DFT results

With HSE06, we obtain for a Ga dangling bond (backed by three N) near the interface of SiO2 on the polar faces of GaN (0.7 Å into the GaN from interface 1, the Ga face, (0001), of GaN against SiO2, total charge 0, reaction: among the atoms of Ga-H + H′2, a step that breaks Ga-O, Ga-H and H-H and forms Ga-H and H-H) (remark: one path at one site in one model; not checked against measurements) an initial-state energy relative to the isolated neutral passivated site and gas-phase H$_{2}$ of 0.06 eV.
Calculations on an O-Hf2 dangling bond near the amorphous-HfO$_{2}$/monolayer-WSe$_{2}$ heterointerface (1.2 Å into the amorphous HfO2 from interface 2, total charge 0, reaction: O-H + H′2 → O-H′ + HH′) with HSE06+D3(BJ) (remark: one path at one site in one model; an end point may not be fully relaxed; the path dips below its start; not checked against measurements) yield an initial-state energy relative to the isolated neutral passivated site and gas-phase H$_{2}$ of 0.15 eV.
Calculations on an N-Ga3 dangling bond near the polar Al0.25Ga0.75N/SiO2 interfaces (1.0 Å into the Al0.25Ga0.75N from interface 2, the N face, (000-1), of Al0.25Ga0.75N against SiO2, total charge 0, reaction: N-H + H′2 → N-H′ + HH′) with HISS (remark: one path at one site in one model; not checked against measurements) yield an initial-state energy relative to the isolated neutral passivated site and gas-phase H$_{2}$ of 0.00 eV, an E(TS) w.r.t. isolated passivated site (q = 0) + gas-phase H$_{2}$ of 3.64 eV and an energy of the final configuration relative to an isolated uncharged passivated centre and one H$_{2}$ molecule in vacuum of 0.00 eV.